| Formula | Symmetry | Functional | Remark | Energy of mixing from SnAs and SnSb in the Fm-3m structure [meV/atom] |
|---|---|---|---|---|
| Sn3SbAs2 | Immm | PET-OMAD-S (machine-learned potential) | doubtful: the cell and its end members may not have kept one structure | 20.54 |